Computed values

r2SCAN+rVV10 gives TaW4Mo [P21/m] a density of states within about 0.4 eV of the Fermi energy of 0.393 states/eV per atom. r2SCAN meta-GGA predicts that CsK3Au2Sb2 [Pm, #6] has a lattice constant a of 6.378 Å, a b lattice parameter of 6.791 Å and a c-axis length of 7.073 Å. r2SCAN meta-GGA gives Li at the Ga position (LiGa) (site 2 of 3) in Ba2PtPd3Ga4 [C222, #21] (1/12 substitution) a density of states within about 0.4 eV of the Fermi energy of 0.491 states/eV per atom. AM05 gives V substituting for Mn in TiMnO4 [I-4m2] (1 in 5) (remark: doubtful: it includes the strain energy of another functional's geometry) an energy of substitution of -2.67 eV. PET-OMat-S (machine-learned potential) gives a neutral vacancy on the Nb sublattice (VNb) (site 1 of 4) in Nb4MoCN4 [P3m1, #156] (40-atom supercell, referenced to the pure elements) an E_f of 4.14 eV. r2SCAN meta-GGA gives the (100) AuSnBi2 surface [Pmmn, #59] (3.9 Å thick) (remark: doubtful) a density of states within about 0.2 eV of the Fermi energy of 0.474 states/eV per atom. DFT-LDA gives Co at the Cu position (CoCu) (site 6 of 6) in Ti3Cu6Al [Amm2, #38] (8.33% Co-doped) a density of states within about 0.4 eV of the Fermi energy of 0.678 states/eV per atom, a total magnetic moment per cell of 0.001 μB and a highest spin moment of any atom of 0.001 μB. TPSS gives In2GaBNP3 [P1, #1] a theoretical energy band gap of 0.25 eV. SevenNet-0 (machine-learned potential) predicts that Mg at the Ag position (MgAg) in Y2Pd5Ag [I4/mmm, #139] (1/4 substitution) has an energy of substitution of -0.19 eV. r2SCAN+SOC predicts that the (100) KMoPO5Cl surface [P4/nmm, #129] (6.4 Å thick) has a valence band maximum below the vacuum level of 5.23 eV. As measured, undoped ZnTiO3 (R-3) has a band gap of 3.06 eV. HSEsol gives Re substituting for Ti in LiNbO3-type ZnTiO3 [R3c] (1 in 8) (remark: doubtful) a theoretical maximum bandgap in the neighbourhood of the Fermi energy of 2.347 eV. PET-OMat-S (machine-learned potential) gives YCu4Al2 [I4/mmm, #139] a compression modulus of 106 GPa.